DFT results

With r²SCAN, we obtain for Ti_Hf near the a-HfO₂/a-InGaZn₄O₇ interface (within a-HfO₂, 0.7 Å beyond interface 1, first shell of 5 O) (remark: one site in one model; shallow levels aren't counted) a stable charge state across the a-InGaZn₄O₇ band gap of 0.00 e.